Calculations on an In atom (neighbours O at 2.11, 2.12, 2.16, 2.18, 2.30 and 2.41 Å; nearest metal Ga at 3.00 Å; 2.46 Å from the defect) at interstitial H (charge +1; as a hydroxyl; nearest metals Zn at 2.3 Å, Zn at 2.5 Å, In at 2.5 Å, In at 2.6 Å and In at 2.8 Å) in amorphous-phase InGaZnO₄ with r2SCAN meta-GGA (remark: not checked against measurements; a learned potential made the glass; without the cell's charged background, about 0.2 eV higher per unit of positive charge; with the core hole its sign may differ) yield an initial-state In 1s core-level shift (CLS) from the mean In binding energy in the defect-free film of -0.24 eV and an initial-state contribution to the In 1s binding energy shift, referenced to the same atom with no defect present of 0.35 eV.